Computed values

r²SCAN with a full core hole gives an O atom (neighbours Ga at 1.85 Å (which has 4 O), In at 2.12 Å (5 O), In at 2.15 Å (5 O); 3.6 Å from the defect) at an O vacancy (charge 0; the missing O was bonded to 3 In and 1 Ga; nearest metals Ga at 1.4 Å, In at 1.9 Å, In at 2.2 Å, In at 2.6 Å and Ga at 3.4 Å) in amorphous form of InGaZnO$_{4}$ (spectrum broadened by 1 eV, photon energies calibrated using the experimental ZnO peak) (remark: such values missed their lab check; a learned potential made the glass) an E$_{onset}$ (O K-edge, σ = 0.25 Mb) of 531.90 eV, an O K-edge absorption centroid position in the 528–548 eV window of 538.52 eV, an energy of the 1st of 2 peaks in the oxygen K-edge X-ray absorption spectrum of 533.3 eV and an O K-edge XAS peak position (peak 2 of 2) of 539.1 eV.